Relaxed structures from a DFT study of these cases:
- MoCl5 adsorbed on a full inhibitor layer of bis(dimethylamino)dimethylsilane (bound by SiMe2(NMe2)2 + H* → SiC4H12N* + C2H7N; 2.0 per nm²) on amorphous MoO3 with 4.1 OH per nm² (a model of molybdenum's native oxide)
- the reaction MoCl5 → MoCl4* + Cl* at a full inhibitor layer of bis(dimethylamino)dimethylsilane (bound by SiMe2(NMe2)2 + H* → SiC4H12N* + C2H7N; 2.0 per nm²) on amorphous MoO3 with 4.1 OH per nm² (a model of molybdenum's native oxide)
- the reaction O-H* + MoCl5 → O-MoCl4* + HCl at a full inhibitor layer of bis(dimethylamino)dimethylsilane (bound by SiMe2(NMe2)2 + H* → SiC4H12N* + C2H7N; 2.0 per nm²) on amorphous MoO3 with 4.1 OH per nm² (a model of molybdenum's native oxide)
- the reaction O-[C4H12NSi]* + MoCl5 → O-MoCl4* + [C4H12NSi]Cl at a full inhibitor layer of bis(dimethylamino)dimethylsilane (bound by SiMe2(NMe2)2 + H* → SiC4H12N* + C2H7N; 2.0 per nm²) on amorphous MoO3 with 4.1 OH per nm² (a model of molybdenum's native oxide)
- MoCl5 adsorbed on a full inhibitor layer of bis(dimethylamino)dimethylsilane (bound by SiMe2(NMe2)2 + H* → SiC4H12N* + C2H7N; 2.0 per nm²), less one molecule per cell, on amorphous MoO3 with 4.1 OH per nm² (a model of molybdenum's native oxide)
- the reaction O-H* + MoCl5 → O-MoCl4* + HCl at a full inhibitor layer of bis(dimethylamino)dimethylsilane (bound by SiMe2(NMe2)2 + H* → SiC4H12N* + C2H7N; 2.0 per nm²), less one molecule per cell, on amorphous MoO3 with 4.1 OH per nm² (a model of molybdenum's native oxide)
- the reaction MoCl5 → MoCl4* + Cl* at a full inhibitor layer of bis(dimethylamino)dimethylsilane (bound by SiMe2(NMe2)2 + H* → SiC4H12N* + C2H7N; 2.0 per nm²), less one molecule per cell, on amorphous MoO3 with 4.1 OH per nm² (a model of molybdenum's native oxide)
- the reaction O-[C4H12NSi]* + MoCl5 → O-MoCl4* + [C4H12NSi]Cl at a full inhibitor layer of bis(dimethylamino)dimethylsilane (bound by SiMe2(NMe2)2 + H* → SiC4H12N* + C2H7N; 2.0 per nm²), less one molecule per cell, on amorphous MoO3 with 4.1 OH per nm² (a model of molybdenum's native oxide)

They can include metastable forms and reference structures, such as a clean host or a free molecule. Learned potentials proposed many of the starting structures, and made any amorphous part.

A slab (C8Cl4H27Mo25N2O75Si2, net moment 1 μB), relaxed in r2SCAN+rVV10 with the first 43 atoms held:
143
Lattice="13 0 0 -6.5 11.2583 0 0 0 32.5" pbc="T T F"
O -2.151 4.494 6
O -0.95 9.185 7.229
O 8.567 1.091 7.396
Mo -2.117 4.834 7.626
O -1.539 6.527 7.747
O 6.435 5.624 7.984
O 9.152 5.327 8.115
O -0.499 4.087 8.322
O 10.257 3.019 8.43
O 5.813 8.746 8.506
O 2.169 2.164 8.592
O 3.189 4.625 8.637
Mo -1.074 8.255 8.609
O 0.763 7.199 8.722
Mo 8.963 1.84 8.828
O 2.924 8.847 8.979
O 7.749 3.328 9.081
Mo 7.602 5.463 9.164
O -2.623 8.65 9.317
O 4.824 2.537 9.488
Mo 2.947 3.269 9.6
O 0.022 9.267 9.84
O 9.829 0.616 9.915
O -0.38 1.605 9.937
O 7.693 7.056 9.885
Mo 1.635 8.255 9.87
Mo -0.291 3.282 9.985
O -5.095 9.765 10.029
O 7.378 1.193 10.089
Mo 6.277 8.704 10.109
O -2.503 11.09 10.23
Mo 6.331 2.698 10.397
O 1.331 3.843 10.587
O 6.424 4.612 10.554
O -1.199 6.78 10.633
O 5.244 7.024 10.683
O 5.21 9.742 10.908
Mo -3.538 9.984 10.949
O 9.081 5.018 10.977
O -1.529 3.874 11.064
O 2.178 7.141 11.236
O 3.85 4.557 11.278
O 2.118 9.838 11.312
O 3.018 2.053 11.445
Mo 9.014 0.256 11.614
O 9.049 2.454 11.71
Mo 4.909 5.758 11.882
O -2.683 8.615 11.997
O 5.964 2.44 12.054
Mo 9.653 4.039 12.293
Mo -1.505 7.236 12.252
O 7.253 8.244 12.346
O -4.091 10.905 12.346
O 10.314 0.219 12.654
O 7.502 0.488 12.819
O 0.158 7.711 12.796
O 0.832 2.118 13.043
O -2.164 5.777 12.953
Mo 2.705 1.727 13.129
O 6.11 5.089 13.074
O 3.92 6.666 13.078
Mo 1.958 7.025 13.21
O 11.052 3.136 13.522
O 4.543 0.748 13.622
O 8.565 4.413 13.601
O 1.488 5.526 13.81
O 3.33 3.1 13.866
Mo 6.276 1.143 13.977
Mo 7.168 8.362 14.078
Mo -0.554 2.33 14.294
O -1.866 8.065 14.487
O 2.189 8.12 14.51
O 5.821 9.392 14.509
O 6.653 2.815 14.629
O 6.998 6.735 14.794
O -4.352 9.013 14.835
O 2.077 0.79 14.886
Mo 6.726 4.703 14.878
H 2.893 9.513 14.927
H -2.323 10.894 14.922
O 11.928 0.804 14.968
O 3.356 10.35 15.201
O 6.576 0.168 15.307
O -0.029 3.29 15.578
O 5.28 4.858 15.688
O -2.531 10.519 15.808
Mo -2.585 8.493 15.974
O 7.945 4.808 16.241
Mo 4.89 10.34 16.207
Mo -4.427 11.16 16.446
O -3.43 6.956 16.514
O -6.145 10.691 16.663
H 1.83 8.543 16.79
H 0.927 6.399 16.92
O 4.831 8.83 16.923
O -1.193 8.524 17.101
H 1.36 10.187 17.232
H -0.489 5.424 17.345
O -3.855 9.455 17.414
O 10.843 0.183 17.531
H 10.294 3.127 17.505
O 2.381 1.054 17.618
C 1.502 9.173 17.616
Cl 5.793 2.017 17.719
C 0.406 5.918 17.749
Mo 8.277 6.11 17.687
H -4.604 8.934 17.775
H 8.772 2.322 17.925
O 7.398 7.531 18.023
H 1.063 5.143 18.152
C 9.749 2.629 18.312
H 0.716 2.502 18.449
Si -0.047 8.535 18.369
H 2.299 9.187 18.361
Cl 3.528 4.076 18.461
O 6.754 4.943 18.526
H -0.746 3.455 18.756
N 0.061 6.881 18.783
Si 10.649 1.136 18.921
O 9.299 5.78 18.989
H 9.584 3.344 19.118
C -0.076 2.709 19.178
Mo 5.667 3.803 19.236
H -0.818 10.62 19.355
N -0.814 1.515 19.545
H 0.87 0.237 19.608
H -1.521 5.782 19.659
C -0.755 9.586 19.709
H 2.151 11.235 19.726
C -0.584 6.289 19.933
H -1.757 9.268 20.001
C 9.673 0.087 20.094
H 0.401 3.14 20.066
C 0.008 0.526 20.221
H 3.599 10.349 20.225
H 0.08 5.546 20.387
H 5.931 10.888 20.448
H -0.117 9.581 20.595
Cl 6.795 2.395 20.669
H -0.812 7.046 20.682
H 9.62 0.569 21.073
Cl 4.968 4.926 21.13
H 0.394 0.931 21.164

A slab (C8Cl5H28Mo25N2O75Si2, net moment 1 μB), relaxed in r2SCAN+rVV10 with the first 43 atoms held:
145
Lattice="13 0 0 -6.5 11.2583 0 0 0 30" pbc="T T F"
O -2.151 4.494 6
O -0.95 9.185 7.229
O 8.567 1.091 7.396
Mo -2.117 4.834 7.626
O -1.539 6.527 7.747
O 6.435 5.624 7.984
O 9.152 5.327 8.115
O -0.499 4.087 8.322
O 10.257 3.019 8.43
O 5.813 8.746 8.506
O 2.169 2.164 8.592
O 3.189 4.625 8.637
Mo -1.074 8.255 8.609
O 0.763 7.199 8.722
Mo 8.963 1.84 8.828
O 2.924 8.847 8.979
O 7.749 3.328 9.081
Mo 7.602 5.463 9.164
O -2.623 8.65 9.317
O 4.824 2.537 9.488
Mo 2.947 3.269 9.6
O 0.022 9.267 9.84
O 9.829 0.616 9.915
O -0.38 1.605 9.937
O 7.693 7.056 9.885
Mo 1.635 8.255 9.87
Mo -0.291 3.282 9.985
O -5.095 9.765 10.029
O 7.378 1.193 10.089
Mo 6.277 8.704 10.109
O -2.503 11.09 10.23
Mo 6.331 2.698 10.397
O 1.331 3.843 10.587
O 6.424 4.612 10.554
O -1.199 6.78 10.633
O 5.244 7.024 10.683
O 5.21 9.742 10.908
Mo -3.538 9.984 10.949
O 9.081 5.018 10.977
O -1.529 3.874 11.064
O 2.178 7.141 11.236
O 3.85 4.557 11.278
O 2.118 9.838 11.312
O 3.025 2.057 11.462
Mo 9.027 0.255 11.625
O 9.068 2.445 11.694
Mo 4.889 5.77 11.884
O -2.692 8.601 11.986
O 5.979 2.444 12.059
Mo 9.654 4.035 12.289
Mo -1.511 7.226 12.256
O 7.29 8.301 12.324
O -4.082 10.9 12.354
O 10.326 0.201 12.67
O 0.156 7.736 12.777
O 7.541 0.515 12.853
O -2.152 5.747 12.938
Mo 2.724 1.699 13.141
O 0.846 2.057 13.089
O 6.091 5.073 13.052
O 3.92 6.697 13.08
Mo 1.965 7.127 13.218
O 11.051 3.09 13.521
O 4.578 0.737 13.615
O 8.549 4.393 13.584
O 3.329 3.068 13.906
O 1.524 5.666 13.925
Mo 6.291 1.175 13.994
Mo 7.2 8.402 14.058
Mo -0.546 2.332 14.321
O -1.862 7.978 14.449
O 2.228 8.306 14.437
O 5.853 9.447 14.502
O 6.575 2.862 14.663
O 6.982 6.765 14.718
O -4.31 8.971 14.847
O 2.166 0.701 14.895
Mo 6.698 4.755 14.857
H -2.209 10.766 14.945
H 2.941 9.641 14.982
O 11.991 0.842 15.112
O 6.59 0.231 15.347
O 3.425 10.429 15.357
O 0.008 3.377 15.524
O 5.28 4.971 15.704
O -2.426 10.399 15.826
Mo -2.503 8.338 15.999
O 7.971 4.839 16.172
Mo 5.009 10.29 16.266
H 2.076 5.953 16.415
Mo -4.313 11.047 16.43
O -3.352 6.859 16.515
O -6.018 10.526 16.642
O 4.894 8.738 16.887
H 1.616 9.629 16.872
O -1.044 8.297 17.043
H 2.693 7.465 17.115
C 2.224 6.512 17.347
H 0.121 4.871 17.433
O -3.74 9.331 17.427
O 2.448 0.954 17.603
O 11.177 0.053 17.735
Mo 8.289 5.899 17.75
H -4.499 8.795 17.732
Cl 8.24 2.112 17.814
C 1.29 9.618 17.912
Cl 5.017 2.711 18.013
H 2.915 5.928 17.969
N 0.966 6.698 18.046
O 7.456 7.354 17.974
H 0.769 10.56 18.096
Si 0.168 8.2 18.244
H -0.38 2.71 18.319
C 0.303 5.444 18.349
H 10.876 2.932 18.511
H 2.174 9.59 18.554
O 7.234 4.745 18.689
H -0.653 5.611 18.845
O -3.256 5.657 18.901
C -1.227 2.526 18.983
H 0.936 4.83 19.003
Si 11.563 0.713 19.243
Mo 6.795 3.034 19.424
H 5.922 9.305 19.386
H 9.583 4.984 19.605
H -5.353 9.489 19.72
N 0.059 0.021 19.75
C -0.796 8.29 19.819
H 9.213 0.449 19.942
H -1.067 3.063 19.92
H -1.542 7.496 19.887
H -1.32 9.248 19.859
H 2.103 0.387 20.05
C 6.649 9.853 19.988
H 1.085 1.823 20.09
C 10.185 0.168 20.349
C 1.131 0.773 20.371
Cl 6.564 0.957 20.402
H 3.702 10.342 20.485
H -0.14 8.228 20.69
Cl 8.729 3.426 20.828
Cl 5.453 4.057 20.975
H 6.485 9.602 21.046
H 10.282 0.632 21.333
H 1.086 0.701 21.467

A slab (C8Cl5H28Mo25N2O75Si2, net moment 1 μB), relaxed in r2SCAN+rVV10 with the first 43 atoms held:
145
Lattice="13 0 0 -6.5 11.2583 0 0 0 30" pbc="T T F"
O -2.151 4.494 6
O -0.95 9.185 7.229
O 8.567 1.091 7.396
Mo -2.117 4.834 7.626
O -1.539 6.527 7.747
O 6.435 5.624 7.984
O 9.152 5.327 8.115
O -0.499 4.087 8.322
O 10.257 3.019 8.43
O 5.813 8.746 8.506
O 2.169 2.164 8.592
O 3.189 4.625 8.637
Mo -1.074 8.255 8.609
O 0.763 7.199 8.722
Mo 8.963 1.84 8.828
O 2.924 8.847 8.979
O 7.749 3.328 9.081
Mo 7.602 5.463 9.164
O -2.623 8.65 9.317
O 4.824 2.537 9.488
Mo 2.947 3.269 9.6
O 0.022 9.267 9.84
O 9.829 0.616 9.915
O -0.38 1.605 9.937
O 7.693 7.056 9.885
Mo 1.635 8.255 9.87
Mo -0.291 3.282 9.985
O -5.095 9.765 10.029
O 7.378 1.193 10.089
Mo 6.277 8.704 10.109
O -2.503 11.09 10.23
Mo 6.331 2.698 10.397
O 1.331 3.843 10.587
O 6.424 4.612 10.554
O -1.199 6.78 10.633
O 5.244 7.024 10.683
O 5.21 9.742 10.908
Mo -3.538 9.984 10.949
O 9.081 5.018 10.977
O -1.529 3.874 11.064
O 2.178 7.141 11.236
O 3.85 4.557 11.278
O 2.118 9.838 11.312
O 3.02 2.057 11.482
Mo 9.03 0.253 11.622
O 9.078 2.448 11.695
Mo 4.904 5.762 11.893
O -2.694 8.6 11.986
O 5.968 2.427 12.052
Mo 9.656 4.04 12.285
Mo -1.498 7.234 12.251
O 7.258 8.294 12.354
O -4.087 10.907 12.351
O 10.331 0.195 12.662
O 0.169 7.729 12.752
O 7.551 0.519 12.853
O -2.141 5.762 12.961
O 6.105 5.112 13.051
O 3.91 6.69 13.091
Mo 2.785 1.702 13.169
O 0.908 2.177 13.186
Mo 1.98 7.084 13.211
O 11.079 3.062 13.506
O 4.572 0.693 13.61
O 8.573 4.382 13.595
O 3.44 3.062 13.904
O 1.485 5.622 13.884
Mo 6.29 1.172 13.984
Mo 7.217 8.367 14.089
Mo -0.538 2.345 14.336
O -1.777 8.084 14.429
O 2.185 8.262 14.447
O 6.535 2.846 14.632
O 5.846 9.346 14.606
O 7.08 6.727 14.747
O -4.284 9.001 14.819
O 2.198 0.733 14.949
O 12.027 0.773 14.935
Mo 6.711 4.752 14.936
H 2.921 9.552 14.925
H -2.198 10.774 14.973
O 6.595 0.236 15.344
O 3.41 10.352 15.284
O -0.216 3.333 15.709
O 5.243 4.972 15.696
O -2.409 10.395 15.854
Mo -2.489 8.352 15.957
O 7.887 4.717 16.237
Mo 4.958 10.354 16.24
O -3.354 6.782 16.263
H -1.556 3.869 16.459
H 1.928 5.777 16.53
Mo -4.315 11.04 16.465
O 10.485 4.049 16.703
H 1.396 9.58 16.667
O -6.039 10.612 16.671
H 2.459 7.443 16.823
O -1.118 8.193 17.091
O 4.856 8.929 17.115
C 2.165 6.514 17.307
O -3.752 9.277 17.4
O 11.056 0.339 17.501
Mo 9.482 5.298 17.554
O 2.502 0.891 17.679
C 1.195 9.605 17.737
H -4.441 8.727 17.816
H 3.024 6.136 17.874
H 0.685 10.548 17.942
H 0.342 4.729 18.148
N 1.031 6.721 18.201
Cl 7.539 6.822 18.33
Si 0.158 8.175 18.274
H 2.152 9.597 18.266
O -2.414 6.024 18.585
H 0.367 1.813 18.69
H -0.982 2.939 18.822
Cl 5.608 3.949 18.758
O 8.561 4.294 18.834
C 0.647 5.493 18.873
H 9.16 1.999 19.009
Si 11.202 0.677 19.172
C -0.543 2.034 19.251
H 1.502 5.09 19.428
H 6.75 9.238 19.404
H 8.77 0.406 19.638
H -0.172 5.661 19.57
C 9.507 1.208 19.676
H -5.744 10.915 19.707
H 4.331 8.621 19.841
H -1.339 9.329 19.81
C -0.714 8.435 19.881
C 6.593 10.116 20.043
N 5.206 10.544 20.012
Mo 7.268 4.861 20.097
H -1.357 7.603 20.164
H -0.267 2.255 20.284
C 4.297 9.512 20.481
H 3.273 9.882 20.51
H 9.523 1.61 20.691
H 0.015 8.598 20.679
Cl 5.82 6.329 21.035
H 6.884 9.835 21.062
Cl 9.039 5.772 21.326
Cl 7.117 3.125 21.521
H 4.571 9.203 21.496

A slab (C8Cl5H28Mo25N2O75Si2, net moment 1 μB), relaxed in r2SCAN+rVV10 with the first 43 atoms held:
145
Lattice="13 0 0 -6.5 11.2583 0 0 0 30" pbc="T T F"
O -2.151 4.494 6
O -0.95 9.185 7.229
O 8.567 1.091 7.396
Mo -2.117 4.834 7.626
O -1.539 6.527 7.747
O 6.435 5.624 7.984
O 9.152 5.327 8.115
O -0.499 4.087 8.322
O 10.257 3.019 8.43
O 5.813 8.746 8.506
O 2.169 2.164 8.592
O 3.189 4.625 8.637
Mo -1.074 8.255 8.609
O 0.763 7.199 8.722
Mo 8.963 1.84 8.828
O 2.924 8.847 8.979
O 7.749 3.328 9.081
Mo 7.602 5.463 9.164
O -2.623 8.65 9.317
O 4.824 2.537 9.488
Mo 2.947 3.269 9.6
O 0.022 9.267 9.84
O 9.829 0.616 9.915
O -0.38 1.605 9.937
O 7.693 7.056 9.885
Mo 1.635 8.255 9.87
Mo -0.291 3.282 9.985
O -5.095 9.765 10.029
O 7.378 1.193 10.089
Mo 6.277 8.704 10.109
O -2.503 11.09 10.23
Mo 6.331 2.698 10.397
O 1.331 3.843 10.587
O 6.424 4.612 10.554
O -1.199 6.78 10.633
O 5.244 7.024 10.683
O 5.21 9.742 10.908
Mo -3.538 9.984 10.949
O 9.081 5.018 10.977
O -1.529 3.874 11.064
O 2.178 7.141 11.236
O 3.85 4.557 11.278
O 2.118 9.838 11.312
O 3.019 2.058 11.484
Mo 9.028 0.253 11.622
O 9.076 2.449 11.697
Mo 4.905 5.761 11.892
O -2.693 8.601 11.986
O 5.969 2.427 12.052
Mo 9.655 4.041 12.286
Mo -1.498 7.234 12.251
O 7.259 8.287 12.351
O -4.087 10.906 12.351
O 10.332 0.198 12.658
O 0.169 7.726 12.755
O 7.55 0.518 12.854
O -2.142 5.762 12.961
O 6.104 5.111 13.053
O 3.911 6.69 13.09
Mo 2.779 1.704 13.17
O 0.903 2.175 13.181
Mo 1.98 7.079 13.211
O 11.077 3.067 13.509
O 4.572 0.697 13.615
O 8.572 4.385 13.596
O 3.433 3.065 13.906
O 1.486 5.615 13.879
Mo 6.291 1.171 13.987
Mo 7.211 8.367 14.085
Mo -0.54 2.345 14.336
O -1.782 8.087 14.428
O 2.184 8.253 14.451
O 6.538 2.845 14.633
O 5.841 9.353 14.589
O 7.067 6.73 14.751
O -4.291 9.001 14.817
O 2.188 0.734 14.95
O 12.021 0.774 14.936
Mo 6.708 4.752 14.938
H 2.915 9.552 14.913
H -2.207 10.782 14.975
O 6.595 0.234 15.347
O 3.403 10.358 15.261
O -0.208 3.332 15.707
O 5.24 4.964 15.7
O -2.419 10.4 15.855
Mo -2.499 8.357 15.954
O 7.885 4.72 16.24
Mo 4.947 10.351 16.223
O -3.361 6.785 16.261
H -1.557 3.873 16.454
Mo -4.329 11.04 16.465
H 1.771 5.639 16.608
H 1.399 9.51 16.63
O 10.481 4.048 16.684
H 2.325 7.317 16.746
O -6.052 10.606 16.667
O -1.132 8.199 17.091
O 4.84 8.919 17.086
C 2.057 6.428 17.314
O -3.762 9.28 17.399
O 11.037 0.327 17.491
Mo 9.489 5.297 17.548
O 2.481 0.892 17.682
C 1.207 9.573 17.701
H -4.448 8.727 17.817
H 2.947 6.087 17.856
H 0.725 10.536 17.879
H 2.168 9.553 18.221
N 0.976 6.711 18.252
Cl 7.554 6.819 18.344
Si 0.137 8.185 18.281
H 0.28 4.725 18.385
O -2.393 6.016 18.569
H 0.323 1.827 18.689
H -1.047 2.927 18.819
Cl 5.627 3.949 18.779
O 8.579 4.29 18.834
H 9.122 1.964 19.024
C 0.621 5.54 19.034
Si 11.175 0.654 19.162
C -0.592 2.031 19.248
H 6.769 9.25 19.389
H 8.744 0.351 19.609
H 1.5 5.176 19.579
C 9.473 1.158 19.671
H -5.756 10.933 19.706
H -0.166 5.765 19.751
H 4.367 8.585 19.82
H -1.289 9.443 19.8
C -0.74 8.501 19.875
C 6.593 10.121 20.033
N 5.199 10.526 19.996
Mo 7.297 4.855 20.109
H -1.454 7.719 20.131
H -0.322 2.257 20.282
C 4.306 9.476 20.456
H 3.274 9.825 20.469
H 9.482 1.532 20.697
H -0.021 8.596 20.693
Cl 5.861 6.324 21.064
H 6.883 9.838 21.051
Cl 9.082 5.758 21.325
Cl 7.147 3.12 21.535
H 4.571 9.176 21.476

A slab (C8H28Mo24N2O75Si2), relaxed in r2SCAN+rVV10 with the first 43 atoms held:
139
Lattice="13 0 0 -6.5 11.2583 0 0 0 30" pbc="T T F"
O -2.151 4.494 6
O -0.95 9.185 7.229
O 8.567 1.091 7.396
Mo -2.117 4.834 7.626
O -1.539 6.527 7.747
O 6.435 5.624 7.984
O 9.152 5.327 8.115
O -0.499 4.087 8.322
O 10.257 3.019 8.43
O 5.813 8.746 8.506
O 2.169 2.164 8.592
O 3.189 4.625 8.637
Mo -1.074 8.255 8.609
O 0.763 7.199 8.722
Mo 8.963 1.84 8.828
O 2.924 8.847 8.979
O 7.749 3.328 9.081
Mo 7.602 5.463 9.164
O -2.623 8.65 9.317
O 4.824 2.537 9.488
Mo 2.947 3.269 9.6
O 0.022 9.267 9.84
O 9.829 0.616 9.915
O -0.38 1.605 9.937
O 7.693 7.056 9.885
Mo 1.635 8.255 9.87
Mo -0.291 3.282 9.985
O -5.095 9.765 10.029
O 7.378 1.193 10.089
Mo 6.277 8.704 10.109
O -2.503 11.09 10.23
Mo 6.331 2.698 10.397
O 1.331 3.843 10.587
O 6.424 4.612 10.554
O -1.199 6.78 10.633
O 5.244 7.024 10.683
O 5.21 9.742 10.908
Mo -3.538 9.984 10.949
O 9.081 5.018 10.977
O -1.529 3.874 11.064
O 2.178 7.141 11.236
O 3.85 4.557 11.278
O 2.118 9.838 11.312
O 3.048 2.05 11.44
Mo 9.017 0.255 11.623
O 9.075 2.454 11.721
Mo 4.905 5.76 11.888
O -2.701 8.599 11.978
O 5.972 2.439 12.055
Mo 9.669 4.048 12.291
Mo -1.509 7.233 12.253
O 7.214 8.293 12.337
O -4.08 10.9 12.354
O 10.317 0.204 12.667
O 0.155 7.727 12.784
O 7.538 0.521 12.859
O -2.146 5.752 12.924
O 0.849 2.034 12.986
Mo 2.746 1.702 13.119
O 6.105 5.081 13.063
O 3.919 6.686 13.078
Mo 1.963 7.078 13.208
O 4.563 0.754 13.619
O 11.079 3.119 13.564
O 8.618 4.412 13.637
O 3.305 3.096 13.87
O 1.51 5.6 13.866
Mo 6.284 1.194 13.994
Mo 7.109 8.407 14.069
Mo -0.494 2.278 14.254
O -1.922 8.004 14.433
O 2.197 8.229 14.462
O 5.747 9.415 14.535
O 6.576 2.869 14.641
O 6.916 6.774 14.754
O -4.413 9.043 14.821
O 2.136 0.76 14.886
O 11.951 0.76 14.938
Mo 6.649 4.791 14.931
H -2.259 10.76 14.946
H 2.844 9.526 14.967
O 3.299 10.346 15.337
O 6.572 0.251 15.354
H 9.83 2.721 15.392
O 0.149 3.178 15.52
O 5.204 4.905 15.749
O -1.658 5.266 15.791
O -2.496 10.392 15.822
Mo -2.622 8.329 15.962
O 7.877 4.82 16.216
Mo 4.889 10.405 16.219
O 9.784 3.019 16.313
H 2.179 6.141 16.376
O -3.619 6.911 16.361
Mo -4.368 11.102 16.425
Mo 9.911 4.885 16.605
O -6.092 10.702 16.653
H 1.293 9.788 17.03
H 2.564 7.734 17.054
O -1.22 8.185 17.068
O 4.918 8.948 17.059
C 2.256 6.72 17.302
H 0.432 4.771 17.431
O -3.854 9.35 17.416
O 10.962 0.341 17.508
O 2.49 0.971 17.615
H -4.61 8.836 17.724
H 3.044 6.265 17.914
N 0.996 6.713 18.03
C 0.966 9.64 18.061
H -0.924 3.005 18.344
O -2.785 4.964 18.266
C 0.561 5.361 18.344
Si 0.011 8.068 18.263
H 0.345 10.499 18.323
H 0.404 1.863 18.495
H 1.85 9.636 18.703
H -0.386 5.369 18.881
C -0.52 2.203 18.964
H 9.254 2.325 18.961
H 1.311 4.859 18.967
Si 11.199 0.883 19.104
H 6.679 9.444 19.398
H 8.758 0.737 19.534
C 9.533 1.5 19.619
H -5.737 11.107 19.614
H -1.656 7.073 19.792
C -0.996 7.943 19.815
H -0.278 2.621 19.944
H -1.622 8.832 19.919
H 4.281 8.931 20.028
C 6.594 10.348 20.02
N 5.226 10.832 20.067
H 9.548 1.871 20.645
C 4.315 9.85 20.629
H -0.357 7.866 20.697
H 3.305 10.255 20.695
H 6.942 10.091 21.027
H 4.631 9.577 21.642

A slab (C8H28Mo24N2O75Si2), relaxed in r2SCAN+rVV10 with the first 43 atoms held:
139
Lattice="13 0 0 -6.5 11.2583 0 0 0 30" pbc="T T F"
O -2.151 4.494 6
O -0.95 9.185 7.229
O 8.567 1.091 7.396
Mo -2.117 4.834 7.626
O -1.539 6.527 7.747
O 6.435 5.624 7.984
O 9.152 5.327 8.115
O -0.499 4.087 8.322
O 10.257 3.019 8.43
O 5.813 8.746 8.506
O 2.169 2.164 8.592
O 3.189 4.625 8.637
Mo -1.074 8.255 8.609
O 0.763 7.199 8.722
Mo 8.963 1.84 8.828
O 2.924 8.847 8.979
O 7.749 3.328 9.081
Mo 7.602 5.463 9.164
O -2.623 8.65 9.317
O 4.824 2.537 9.488
Mo 2.947 3.269 9.6
O 0.022 9.267 9.84
O 9.829 0.616 9.915
O -0.38 1.605 9.937
O 7.693 7.056 9.885
Mo 1.635 8.255 9.87
Mo -0.291 3.282 9.985
O -5.095 9.765 10.029
O 7.378 1.193 10.089
Mo 6.277 8.704 10.109
O -2.503 11.09 10.23
Mo 6.331 2.698 10.397
O 1.331 3.843 10.587
O 6.424 4.612 10.554
O -1.199 6.78 10.633
O 5.244 7.024 10.683
O 5.21 9.742 10.908
Mo -3.538 9.984 10.949
O 9.081 5.018 10.977
O -1.529 3.874 11.064
O 2.178 7.141 11.236
O 3.85 4.557 11.278
O 2.118 9.838 11.312
O 3.026 2.048 11.429
Mo 9.035 0.249 11.619
O 9.074 2.441 11.702
Mo 4.897 5.768 11.888
O -2.729 8.573 11.965
O 5.985 2.451 12.06
Mo 9.658 4.036 12.287
Mo -1.525 7.22 12.261
O -4.084 10.905 12.346
O 7.133 8.284 12.425
O 10.314 0.184 12.688
O 7.531 0.488 12.822
O 0.145 7.728 12.784
O -2.139 5.722 12.928
O 0.858 2.113 13.04
Mo 2.741 1.724 13.12
O 6.113 5.11 13.075
O 3.915 6.686 13.075
Mo 1.95 7.11 13.208
O 11.06 3.082 13.518
O 4.583 0.734 13.555
O 8.564 4.388 13.596
O 3.376 3.103 13.842
O 1.521 5.641 13.906
Mo 6.291 1.143 13.961
Mo 7.114 8.361 14.163
Mo -0.54 2.279 14.268
O -1.944 7.976 14.401
O 2.232 8.283 14.431
O 6.624 2.817 14.638
O 5.749 9.315 14.748
O 7.027 6.709 14.846
O -4.405 9.045 14.836
H -2.265 10.761 14.805
O 11.982 0.712 14.913
O 2.196 0.79 14.861
Mo 6.724 4.699 14.873
H 2.921 9.493 15.116
O 6.582 0.197 15.316
O -0.024 3.217 15.569
O 3.37 10.261 15.586
O 5.276 4.86 15.682
O -2.446 10.427 15.706
Mo -2.563 8.365 15.967
O 7.941 4.751 16.246
H 1.034 5.44 16.378
Mo 4.998 10.481 16.354
Mo -4.255 11.156 16.428
O -3.499 6.981 16.47
H 2.891 7.084 16.569
O -5.992 10.795 16.676
O -1.086 8.297 16.995
C 0.788 5.637 17.426
O 5.104 9.148 17.404
O -3.706 9.463 17.394
O 11.083 0.56 17.501
H -0.29 5.504 17.541
O 2.632 1.06 17.573
C 2.599 7.234 17.616
H 1.303 10.137 17.595
H -4.484 8.907 17.701
Mo 7.927 5.959 17.779
N 1.187 6.979 17.816
O 7.447 7.818 17.931
H 6.511 8.097 17.946
H 2.852 8.256 17.893
H 1.291 4.879 18.038
H -0.887 3.289 18.193
H 3.206 6.555 18.227
Si 0.028 8.13 18.268
H 0.471 2.204 18.435
O 6.503 5.361 18.454
C 0.787 9.804 18.498
H 0.009 10.536 18.726
C -0.471 2.542 18.872
H 9.324 2.598 18.912
O 9.144 5.542 18.869
Si 11.299 1.181 19.08
H 1.5 9.797 19.327
H 8.847 0.976 19.405
C 9.601 1.752 19.545
H -1.516 6.619 19.476
H 0.9 0.301 19.672
C -1.049 7.586 19.675
H 6.945 9.848 19.687
H -0.256 3.027 19.826
H -1.854 8.307 19.842
N 5.37 11.204 20.104
C -6.23 10.821 20.166
H 4.556 9.253 20.276
H 9.563 2.091 20.582
H -0.47 7.499 20.597
H 3.462 10.577 20.718
C 4.498 10.241 20.752
H -5.903 10.739 21.21
H 4.777 10.123 21.806
